| Compound | Symmetry | Functional | net magnetization [Bohr magnetons per atom] |
|---|---|---|---|
| KRuAs | P4/nmm | r2SCAN+rVV10 | 0.00 |
| GaPt | Pm-3m | r2SCAN | 0.00 |